Computed values

1. SiGe3O8 (C2): r²SCAN (remark: doubtful: it includes the strain energy of another functional's geometry) energy of mixing from SiO2 and GeO2 in the P41212 structure 7.045 meV/atom
2. orthorhombic SiGeO₄ (C222₁, no. 20): RPBE energy of mixing from SiO2 and GeO2 in the P41212 structure 16.15 meV/atom